Q: What does r²SCAN give for B on Ga's site next to Mg on Ga's site in wurtzite GaN (space group P63mc) (charge 0, C1 symmetry, local vibrational mode: the 5th highest of 9, mostly of atoms other than the defect's B, in a phonon gap)?
A: The share of the mode's kinetic energy (on an N 1.49 Å from the defect's B) is 0.40, the share of the mode's kinetic energy (on an N 1.55 Å from the defect's B) is 0.36 and the share of the mode's kinetic energy (on an N 1.53 Å from the defect's B) is 0.06.

Task: estimate the LAK ΔSCF on r2SCAN geometries result for an Al atom (bonded to 1 O at 1.92 Å, 1 C at 2.05 Å and 4 Ti at 2.76 to 3.00 Å; bonded to the added C; in the electrode's outer plane) at interstitial C (0.5 Å outside the electrode's outer plane) in a stack of monoclinic HfO2(001) between Ti3AlC(001) electrodes (remark: atoms' shifts narrowly missed their lab check; one small model of the interface; the stack's own moments are left out; the frozen core made Al's shifts 12% off in test molecules).
Answer: core-level Al 2p binding-energy shift (relative to the mean line inside the electrode without the defect) 0.98 eV

Q: What does r2SCAN+rVV10//rev-vdW-DF2 give for CH₃CH(CH₃)OH* → CH₃CH(CH₃)O* + H* on Ru(0001) at a TMM precoverage of 2.9 nm⁻² (1.02 nm² cell, tmm: trimethylenemethane) (remark: the same calculation in rev-vdW-DF2 missed its lab check on clean surfaces' barriers)?
A: The activation barrier from the adsorbed reactant is 0.84 eV and the energy of the transition state relative to the gas-phase reactant is 0.44 eV.

Task: estimate the r2SCAN+rVV10 result for the etch step (*N)2(*NH)SiF + HF(g) + H2O(g) → (*N)(*NH)SiF2 + *NH + H2O(g) (HF breaking the Si-N back bond (to *N), with H2O as the proton's relay) on (0001) surface of β-Si₃N₄ terminated by F (6.0 nm⁻²) and NH (6.0 nm⁻²) (1.50 nm² surface cell) (remark: one edge is a state of the slab's back).
Answer: calculated gap of the thin slab with its surface states (before the step) 4.59 eV and calculated gap of the thin slab with its surface states (after the step, with any gaseous product gone) 4.61 eV

Q: What does PBEsol on rescaled r2SCAN geometries give for Br trapped at a vacancy of Ir in IrAl (space group Pm-3m) (Br next to 8 Al and 5 Ir) (remark: not checked against measurements; the real crystal is probably full of vacancies, unlike this ideal one; the small cell strains the interstitial, raising its energy)?
A: The binding energy of interstitial Br to the vacancy (positive if they attract, without zero-point energy) is 5.40 eV and the binding energy of interstitial Br to the vacancy (positive if they attract, with zero-point energy from r2SCAN) is 5.43 eV.

Q: What does RPBE//rev-vdW-DF2 give for the AlH(CH₃)I* → AlH(CH₃)* + I* step on the (001) face of Al/Cu-terminated η2-CuAl, indexed with b < c < a (remark: this method puts whole depositions too far uphill)?
A: The reaction energy (each species adsorbed separately) is -0.12 eV.

Task: estimate the PBE0-D3(BJ)//ωB97X-D3(BJ) result for the gas-phase ligand exchange Rh(Me-amd)(CO)2 + Si2H6 → RhH(CO)2 + CH3NC(CH3)N(CH3)SiH2SiH3 (Me-amd: N,N'-dimethylacetamidinate) (remark: not checked against measurements).
Answer: reaction enthalpy at 298 K 76.5 kJ/mol

Task: estimate the PBEsol + transition-state theory with r2SCAN vibrations result for WSi₂ (space group I4/mmm, #139) (no deviation from stoichiometry) (remark: the same calculation in r2SCAN missed its lab check on diffusion in compounds; a lower path may exist; may not be converged with the cell's size).
Answer: Arrhenius activation energy at 300 °C of the net-transport (not tracer) diffusivity of W (along c) 8.31 eV, log10 of the net-transport (not tracer) diffusivity of W in cm²/s at 100 °C (along c) -110.2, log10 of the net-transport (not tracer) diffusivity of W in cm²/s at 300 °C (along c) -71.0 and log10 of the net-transport (not tracer) diffusivity of W in cm²/s at 400 °C (along c) -60.2

Q: What does r2SCAN on a learned potential's geometries give for a single He atom inserted into amorphous Ru₅₀Ta₅₀ (ensemble average over cells) (remark: a learned potential made the glass; too high, as those sites weren't relaxed in DFT)?
A: The median energy of its other sites above the most stable is 1.22 eV.

Task: estimate the r²SCAN result for an O atom (bonded to 1 In and 3 Zn; 3.52 Å from the defect) at an O vacancy with one H 3.7 Å away (charge -1; as H on metal; the missing O was bonded to 1 In and 2 Zn; the metals nearest to the vacant site are Zn at 1.7 Å, In at 1.8 Å, Zn at 1.8 Å, Zn at 3.0 Å and In at 3.4 Å) in amorphous In-Zn oxide (In:Zn = 2:1) (remark: such values missed their lab check; a learned potential made the glass; it may ionize in a larger cell; metals trap two of the electrons, and in HSE06 such forms are almost never as stable as charge +1).
Answer: quadrupole coupling C_Q of ¹⁷O -2.83 MHz and field-gradient asymmetry η 0.56

Task: estimate the optB88-vdW on rev-vdW-DF2 geometries result for an ordered monolayer of the amine C12H27N (R-NH2 → RNH2*, R = dodecyl) on bare Rh(111) (remark: not checked against measurements; a small difference, which magnifies errors).
Answer: reaction energy per added molecule (on going from 4.02 to 4.60 per nm², negative if favourable) -1.3 eV and reaction energy per added molecule (on going from 4.60 to 5.36 per nm², negative if favourable) -1.7 eV

Task: estimate the r²SCAN result for an O atom (bonded to 3 In; 3.55 Å from the defect) at interstitial H (charge +1; as a hydroxyl; nearest metals Zn at 2.5 Å, In at 2.8 Å, In at 2.9 Å, In at 3.0 Å and In at 3.0 Å) in amorphous In-Ga-Zn oxide (In:Ga:Zn = 10:1:1) (remark: such values missed their lab check; a learned potential made the glass; the structure isn't a minimum in HSE06; includes a lasting rearrangement of the glass).
Answer: quadrupole coupling C_Q of ¹⁷O 3.55 MHz and field-gradient asymmetry η 0.75

Task: estimate the r²SCAN result for a Ga atom (bonded to 4 O at 1.82 to 1.89 Å) in amorphous Ga₂O₃ (no defects, quench #7) (remark: such values missed their lab check; a learned potential made the glass).
Answer: quadrupole coupling C_Q of ⁷¹Ga -11.0 MHz and field-gradient asymmetry η 0.85

Task: estimate the PBE0-D3(BJ)//ωB97X-D3(BJ) result for the gas-phase protolysis SiI3CH3 + HI → SiI4 + CH4 (remark: the same calculation in ωB97M-V missed its lab check on activation energies).
Answer: activation enthalpy at 298 K (from separated reactants, singlet path) 192.9 kJ/mol

Q: What does HISS give for an interface-adjacent As vacancy in the Al₂O₃/In₀.₅Ga₀.₅As(001) heterostructure with a cation-terminated In₀.₅Ga₀.₅As surface (7.9 Å into the In0.5Ga0.5As from interface 1, the upper cation-terminated (001) face of In0.5Ga0.5As against Al2O3, at a site bonded to 2 Ga + 2 In, Fermi level at the VBM of In0.5Ga0.5As, against grey As) (remark: one site in one model; the defect moves or rebonds away from this site; not converged with the cell's size; not checked against measurements)?
A: The formation energy (charge -3) is 6.88 eV.

Q: What does PBE0-D3(BJ)//ωB97X-D3(BJ) give for the gas-phase dissociative ionization e⁻ + NbCl4(OtBu) → NbCl3(OtBu)⁺ + Cl + 2 e⁻ (remark: not checked against measurements)?
A: The thermochemical threshold energy at 0 K is 9.93 eV.

Q: What does r²SCAN give for CdTe (space group F4̄3m, #216) (under uniaxial strain perpendicular to (110), in-plane lattice parameters fixed) (remark: past the first instability in r2SCAN)?
A: The strain energy (at 18% tensile strain) is 166.2 meV/atom, the strain energy (at 21% tensile strain) is 211.1 meV/atom, the strain energy (at 24% tensile strain) is 256.2 meV/atom and the strain energy (at 27% tensile strain) is 300.2 meV/atom.

Q: What does r²SCAN give for As on N's site at the threading edge (a-type) dislocation in AlN (space group P63mc) (Burgers vector 1/3⟨11-20⟩, line along [0001], glide plane (1-100), core structure: 4 ring, one defect per 10.0 Å of line) (remark: this method missed its lab check in Si; the clean core has a lower form, which was corrected for; the core shifts or is rebuilt, so it depends on the defects' spacing)?
A: The binding energy to the dislocation (positive if they attract, Fermi level 0.56 eV above the valence band) is 5.99 eV and the binding energy to the dislocation (positive if they attract, Fermi level 3.09 eV above the valence band) is 4.61 eV.

Task: estimate the r²SCAN result for a Ga atom (bonded to 4 O; 3.04 Å from the defect) at interstitial H (charge +1; as a hydroxyl; nearest metals Ga at 2.4 Å, In at 2.7 Å, Ga at 3.0 Å, Zn at 3.1 Å and Ga at 3.4 Å) in amorphous In-Ga-Zn oxide (In:Ga:Zn = 1:4:1) (remark: not checked against measurements; a learned potential made the glass; without the cell's charged background, about 0.2 eV higher per unit of positive charge; with the core hole its sign may differ).
Answer: initial-state Ga 1s binding-energy shift (relative to its element's mean in the defect-free film) 0.00 eV and initial-state Ga 1s binding-energy shift (relative to the same atom without the defect) 0.09 eV

Q: What does r²SCAN give for a freestanding nanowire (growth direction [001], diameter 0.59 nm) of W₂N (space group I4₁/amd, #141) (18 atoms/cell, cell formula W₁₂N₆, 300 K, I ∥ wire axis) (remark: not checked against measurements; magnetic here, unlike the bulk, perhaps spuriously; functionals differ widely on its moments; another spin state competes)?
A: The ballistic conductance (Fermi level shifted by -0.2 eV) is 1.89 G₀, the ballistic conductance (Fermi level shifted by -0.1 eV) is 0.833 G₀, the ballistic conductance (Fermi level shifted by +0.1 eV) is 0.972 G₀ and the ballistic conductance (Fermi level shifted by +0.2 eV) is 1.34 G₀.

Q: What does TASK give for interstitial H near the interface of ZrO2/SiO2 on Si(001) (0.7 Å into the amorphous SiO2 from interface 2, the first interface of SiO2 with ZrO2, bonded to 1 O at charge +1, bonded to 1 Zr at charge -1) (remark: one site in one model; one charge is only metastable; the H stays a proton, with its electrons on the stack's own atoms; the same calculation in HSE06 missed its lab check)?
A: The transition level above valence band of Si (+1/0) is 2.60 eV.

Q: What does r²SCAN give for the NiGe (0 0 1) surface (space group Pnma, #62) (MnP-type structure, axes b < a < c, 17.4 Å slab, cut between atomic planes 1.00 Å apart, with Ge outermost on both sides, reconstructed in a cell of 5.31 × 6.91 Å, for the Ni atom 1.22 Å below the outermost atom)?
A: The Bader charge is -0.13 e and the shortest Ni-Ge distance is 2.353 Å.

Task: estimate the r²SCAN result for an O atom (bonded to 1 In and 2 Ga; to 2 In and 2 Ga without the defect; 2.80 Å from the defect) at an O vacancy with one H 2.9 Å away (charge -1; as H on metal; the missing O was bonded to 2 In and 2 Ga; the metals nearest to the vacant site are Zn at 0.9 Å, In at 2.2 Å, In at 2.4 Å, Ga at 2.6 Å and Zn at 3.4 Å) in In-Ga-Zn oxide (amorphous, 2:3:1 metal atomic ratio) (remark: such values missed their lab check; a learned potential made the glass; metals trap two of the electrons, and in HSE06 such forms are almost never as stable as charge +1).
Answer: quadrupole coupling C_Q of ¹⁷O -4.39 MHz and field-gradient asymmetry η 0.69

Q: What does PBEsol give for CaTiO₃ (perovskite, 8 f.u. cell, 4 Nd in place of Ca, 4 Al in place of Ti) (single quasirandom supercell with P1 symmetry at zero stress, pseudocubic axes a, b, c from shortest to longest) (remark: not checked against measurements; the perovskite cell's tilts and polarity may come from its cation order)?
A: The mean bond angle at the anions that join octahedra is 158.2 degrees and the largest deviation of a cell angle from 90° is 0.2 degrees.